Computed values

## thermal ABC-type ALD of RhAl (A = RhCl3, B = AlI3, C = H2) on Al/Rh-terminated RhAl(110), doses: 10 Pa for 2 s then 100 Pa for 10 s then 100 Pa for 10 s, with 5 s purges
a mean-field microkinetic model on r2SCAN+rVV10//rev-vdW-DF2 (worse than guessing on published processes) results
remark: this model missed its lab check; growth from the precursor alone may be false; saturation is unsure, as dense layers rebuild the surface; self-limited growth, off the film's composition; not yet steady
net Al GPC at 100 °C: 0.00 atoms/nm²
net Rh GPC at 100 °C: 1.1 atoms/nm²